DFT results

compound; space group; theory; volume-normalized absorption cross section of a small nanosphere in water (400–700 nm) [μm²/μm³]; volume-normalized absorption cross section of a small nanosphere in water (700–1350 nm) [μm²/μm³]
Ce2Ni2In; P4/mbm; DFT-r2SCAN; 13; 4.7